First-principles data

ωB97X-D3(BJ) gives the pre-reaction complex for the gas-phase abstraction reaction Ta(CH3O)5 + NH2 → Ta(CH3O)4(HCHO) + NH3 (S = 1/2) a net spin population on the first reactant fragment of 0.24.

RPBE gives Mo diffusion along the (11-23)[1-100] symmetric tilt grain boundary in hcp Ru (remark: the same calculation in r2SCAN missed its lab check; may depend on the cell's width) an activation energy difference relative to bulk diffusion, along the easiest direction of -2.41 eV and an activation energy of the triple product sδD_gb minus that of bulk diffusion (easiest direction) of -2.71 eV.

HSE06 gives an N atom (bonded to 3 Si at 1.72 to 1.79 Å; 4.8 Å from the defect's centre; 5.3 Å into the amorphous Si3N4 from the interface at the N face (000-1) of GaN) at an N vacancy (charge +1; 5.1 Å into the amorphous Si3N4 from the interface at the Ga face (0001) of GaN) in a stack of Si3N4/GaN structure with polar interfaces (remark: one small model of the interface; includes a wider rearrangement of the stack; atoms move off their sites; a lower structure may be missing) a ground-state intrinsic atomic orbital (IAO) charge on the nitrogen atom of -1.12 e.

TASK gives As_In near the interface of HfO2 on InAs(001) with In termination (0.1 Å into the amorphous HfO2 from interface 2, the lower cation-terminated (001) face of InAs against HfO2, at a site bonded to 2 As + 3 O) (remark: one site in one model; shallow levels aren't counted; includes a wider rearrangement of the stack) a charge state stable throughout the band gap of InAs of 0.00 e.

r2SCAN gives an O atom (neighbours Ga at 1.84 Å (which has 4 O), Ga at 1.87 Å (4 O), Ga at 1.97 Å (5 O); 3.14 Å from the defect) at an O vacancy (charge +2; the missing O was bonded to 3 Ga; nearest metals Ga at 1.5 Å, Ga at 2.0 Å, Ga at 2.8 Å, Ga at 3.0 Å and Ga at 3.4 Å) in amorphous oxide of Ga and Zn in the atomic ratio 5:1 (remark: not checked against measurements; a learned potential made the glass; without the cell's charged background, about 0.2 eV higher per unit of positive charge; with the core hole its sign may differ) an O 1s binding energy shift in the initial-state approximation, relative to the O mean in the pristine film of -0.15 eV and an initial-state oxygen 1s core-electron binding energy minus that of the same atom without the defect of -1.11 eV.

PBEsol on HSE06 geometries gives molybdenum substituting for silicon in 4H-SiC (4H polytype, charge -1, spin 3/2, on the quasi-cubic site of Si, about Cs symmetry, nucleus: Si with 4 C at 1.85 to 1.91 Å, 3.06 Å from the atom with the most spin, mean of 3 alike) (remark: the isotropic part lacks core polarization) a ²⁹Si isotropic hyperfine coupling constant of -19.2 MHz and a ²⁹Si anisotropic HFCC A_aniso (A∥ = A_iso + 2A_aniso) of -0.88 MHz.

HSE06-D3(BJ)//r2SCAN+rVV10 predicts that the reaction AsH2C(CH3)3(g) + Cl* → AsHC(CH3)3* + HCl(g) (exchange with a surface group; the molecule's H atom bonds to the surface group's Cl atom, and the rest of the molecule stays on the surface) at a surface Ga atom at the trench's edge on otherwise clean GaAs(001)-β2(2×4) (a neighbouring As bears H, 2.55 nm² cell) (remark: not checked against measurements) has an adsorption energy before reaction (negative if bound) of -1.43 eV, a net reaction energy including product desorption, from separated reactants to separated products of 0.08 eV, a reaction energy to the adsorbed product state, referenced to the separated reactants, before desorption of -0.51 eV and an energy required to desorb the gaseous product of 0.59 eV.

r2SCAN on PBEsol geometries gives the amorphous phase of Ru36Al24O40 (amorphized by a melt-quench cycle) (remark: its elements have begun to separate, so it may depend on the cell's size; a learned potential made the glass) a D(EF) of 0.39 states/(eV atom).